First-principles data

r2SCAN run on Cu4B9Se9 [P-1] finished: E_f = -0.21 eV per atom
r2SCAN+rVV10 run on Ru3Sb3Sn4 [Im-3m, cubic] finished: E_f = -0.23 eV per atom
r2SCAN run on B6MgNb2 [P6/mmm, hexagonal] finished: E_f = -0.63 eV per atom
r2SCAN+U+rVV10 run on F4OV [P21/m, monoclinic] finished: E_f = -2.44 eV per atom